Computed values

At the revPBE level, HAlO2 (Pmmn) (remark: doubtful: it includes the strain energy of another functional's geometry) shows an energy relative to the Pnma phase of 30.01 meV per atom. At the DFT (PBEsol) level, a two-dimensional structure of hafnium zirconium sulfide HfZr2S6 (+1.5% uniaxial strain in its plane, at right angles to a shortest lattice vector) shows a strain energy of 1.899 meV per atom and a 2D uniaxial stress σ (positive in tension) of 1.127 N/m. At the PBE+D3(BJ) level, the hafnium vanadium selenide Hf3V2Se10 (P-3m1, No. 164) (+1.5% biaxial strain in the (0001) plane) shows a computed band gap of 0.00 eV. According to PBEsol+D3, Ga5AlP2As4 (R3, No. 146) (at 6 GPa) has a direction-averaged hole mass m_h (harmonic mean) of 0.228 m₀. At the MACE-MPA-0 (machine-learned potential) level, intermetallic MoRe6Co (P-6m2, No. 187) (+2% biaxial strain in the (11-20) plane) shows a strain energy of 17.16 meV per atom and a mean in-plane stress (negative in compression) of 9.103 GPa. At the DFT (PBE) level, Sc2GaAlO6 (R3) shows an electron band mass of 0.61 m₀. According to RPBE, intermetallic Ba2Sn (Pnma, No. 62) (+3% uniaxial strain along [001]) has a computed E_g^dir of 0.307 eV. According to PBE+D3(BJ), the titanium tin sulfide TiSn4S10 (P-3m1, No. 164) has a D_calc of 4.300 g/cc, a mean nearest-neighbor separation of 2.548 Å, an a-axis lattice constant of 3.615 Å, a lattice parameter c of 28.78 Å and a mean bond length between the Ti site and its 6 nearest neighbours of 2.469 Å.